Compound, Space group, Case, Theory, Direction-averaged hole mass m_h (harmonic mean) [mₑ]
Al₂LaLuO₆, I4̄2m, at p = 6 GPa, PBE+D3(BJ), 1.082